Calculated properties

- the reactant complex of the gas-phase reaction MoH2Cp2 + SiH(OSiH3)3 → MoH(Si(OSiH3)3)Cp2 + H2, singlet; second reactant: a molecular model of a hydride; surface modeled: silica: ωB97X-D3(BJ) hydrogen–hydrogen distance for the bond formed by the reaction 2.86 angstrom, Mayer bond index for the H-H bond formed by the reaction 0.00
- reaction Ni(CH3NC(CH3)NCH2)(Me-amd)* → Ni(Me-amd)* + CH3NC(CH3)NCH2* on Al-terminated Ni2Al3(10-11), Me-amd: N,N'-dimethylacetamidinate: rev-vdW-DF2 (remark: this method missed its lab check) reaction barrier measured from the adsorbed reactant 0.86 eV
- 4H-SiC (space group P6$_{3}$mc, #186), complex formed by F replacing C and B replacing Si, 4H polytype, charge +1, spin 1/2, on the hexagonal site of Si and the quasi-cubic site of C, about C1 symmetry, nucleus: B with 3 C at 1.63 to 1.64 Å, part of the defect, 3.68 Å from the atom with the most spin: HSE (remark: this charge is never the stable one) ¹¹B quadrupolar coupling constant C$_{Q}$ 4.10 MHz, electric field gradient asymmetry parameter 0.02, Voronoi atomic spin population ρ 0.046 electrons, s contribution to the site's PAW-sphere spin magnetisation 0.002 electrons, p-projected spin magnetization within the atom's PAW sphere 0.021 electrons
- AlN, complex formed by Y replacing Al and Be replacing Al, charge 0, spin 1/2, about C1 symmetry, nucleus: Y with 5 N at 2.13 to 2.87 Å, part of the defect, 2.19 Å from the atom with the most spin: PBEsol on HSE06 geometries (remark: the isotropic part lacks core polarization) isotropic HFCC of ⁸⁹Y -10.3 MHz, A$_{dip}$(⁸⁹Y) (A∥ = A$_{iso}$ + 2A_dip) -11.7 MHz
- reactant complex of the gas-phase reaction Ru(cyclo[CHCHCHCHN])(EtCp) + SiF(OSiH3)3 → Ru(cyclo[CHCHCHCHN])F + Si(OSiH3)3(cyclo[C(CH2CH3)CHCHCHCH]), singlet; second reactant: a molecular model of a fluoride; surface modeled: silica: r2SCAN-D4//ωB97X-D3(BJ) (remark: not checked against measurements) H(298 K) − ΣH(free reactants, 298 K) -36.0 kJ/mol
- Mo(110) (clean), loss peak (mostly the umbrella of CH3 bonded to N) in the infrared difference spectrum (after less before, reacting groups only, field normal to the surface, 20 cm-1 line width) of the step NMe2* → NMe* + CH3* (earlier: NMe2 is adsorbed alone), cell covering 1.1 square nanometres: r2SCAN+rVV10 (remark: not checked against measurements; the product may have lower forms) decrease in IR intensity per cell (single-line equivalent, matched by peak height) 1.2 km/mol
- TaCl$_{5}$ on pristine cubic (bixbyite) In$_{2}$O$_{3}$(111), molecularly adsorbed at 0.56 per nm²: ωB97M-V//r2SCAN+rVV10 (remark: not checked against measurements; partly dissociated, with a bond stretched by over 18%; at best metastable, as a reacted form is lower in r2SCAN+rVV10) E$_{slab}$+ads − E$_{slab}$ − E$_{ads}$,free -3.29 eV
- Ge-doped AlSb (F-43m, 5.4×10²⁰ cm⁻³, 3.12% of Sb sites substituted), without spin-orbit coupling, r2SCAN+rVV10 cell size and shape kept as before doping, periodically spaced neutral dopants: HSE06 on r2SCAN geometries (remark: this method missed its lab check) calculated doping-induced band gap change between the host-like band edges -0.048 eV
- Si, complex formed by C in an interstitial position and substitutional Te, M$_{tot}$ = 1 μ_B at q = +1, M$_{tot}$ = 0 μ_B at q = 0: HISS (remark: such values missed their lab check) reorganisation energy λ for q = +1, starting at the q = 0 equilibrium geometry 0.12 eV, dimensionless Huang–Rhys coupling constant S for the defect relaxing in charge state +1 from its charge 0 geometry 4.0, effective vibrational quantum ħΩ at charge +1 along the generalized coordinate Q between charge states +1 and 0 31 meV, reorganisation energy λ for q = 0, starting at the q = +1 equilibrium geometry 0.12 eV, dimensionless Huang–Rhys coupling constant S for the defect relaxing in charge state 0 from its charge +1 geometry 3.9, effective vibrational quantum ħΩ at charge 0 along the generalized coordinate Q between charge states +1 and 0 31 meV
- zircon-type ZrSiO$_{4}$, complex formed by H in an interstitial position and a Si monovacancy, defect charge -3, near-Cs geometry, strictly C1: r²SCAN hydrogen–oxygen bond distance in the defect center 0.980 angstrom, d(H···O) from the defect H to the closest acceptor it faces 2.033 angstrom, total spin magnetic moment 0 Bohr magnetons
- amorphous indium-gallium oxide (2:1 In:Ga), O atom (bonded to 2 In and 1 Ga; 2.29 Å from the defect) at interstitial H (charge +1; as a hydroxyl; nearest metals In at 2.4 Å, In at 2.4 Å, In at 2.7 Å, Ga at 2.7 Å and Ga at 2.9 Å): HSE06 on r2SCAN geometries (remark: such values missed their lab check; a learned potential made the glass) ¹⁷O QCC (C_Q) 6.19 MHz
- second intermediate in the aqueous cleavage of the Si-Si bond of SiF3-Si(SiH3)2GeH3 (a cluster model of SiGe) by HF2⁻, 3 further explicit waters, etchant at 1 mol/L, associative path; at this point: adduct: ωB97M-V/SMD//B3LYP-D4 Si-Si Wiberg bond order (bond to the leaving group) 0.73, IAO partial charge of the central Si 1.76 e, IAO charge on the leaving Si -0.23 e
- amorphous In-Ga-Zn oxide (In:Ga:Zn = 3:1:2), Zn atom (bonded to 3 O; to 4 O without the defect; 2.76 Å from the defect) at an O vacancy holding two H (charge 0; as two H on metals; the missing O was bonded to 2 In, 1 Ga and 1 Zn; nearest metals In at 2.0 Å, In at 2.2 Å, Ga at 2.3 Å, Zn at 2.8 Å and Ga at 3.3 Å): LAK on r2SCAN geometries (remark: such values missed their lab check; a learned potential made the glass; includes a lasting rearrangement of the glass) electric quadrupole interaction constant C_Q(⁶⁷Zn) 49.1 MHz
- splitting of surface-bound SiHCl$_{3}$ into adsorbed SiCl$_{3}$ and one hydrogen adatom on the silicon-terminated (112) face of tetragonal WSi$_{2}$ precovered with 8.0 chlorine atoms per square nanometer, 1.24 nm² of surface per periodic cell: r2SCAN+rVV10//rev-vdW-DF2 (remark: the same calculation in rev-vdW-DF2 missed its lab check on clean surfaces' barriers; the surface itself rearranges; counts from the reactant's rearranged layer; the top may be too high, as its layer is in a higher form than the reactant's; may include a further rebuilding of the surface) E$_{a}$,app (from the gas-phase reactant) 2.53 eV
- hydroxylated m-HfO$_{2}$($\bar{1}$11) with 2.3 terminal and 2.3 bridging OH groups per nm², band of the symmetric Hf-O stretch of OH bonded to two Hf (mixed with the antisymmetric Hf-O stretch of O bonded to four Hf; one mode per cell) at the reacting site after the step O-HfCl3* + H2O → O-HfCl2(OH)* + HCl (earlier: HfCl4 binds at O-H and loses Cl as HCl), cell covering 1.3 square nanometres: rev-vdW-DF2 (remark: not checked against measurements; the product may have lower forms; less sure, as it couples to atoms that were held) out-of-plane IR intensity per cell 13 km/mol
- the gas-phase ligand exchange SiF2(CH2CH3)2 + Zn(C2H5)2 → SiF(CH2CH3)3 + Zn(C2H5)F: r2SCAN-D4//ωB97X-D3(BJ) (remark: not checked against measurements) Δ‡H at 298 K (singlet PES, referenced to separated reactants) 99.1 kJ/mol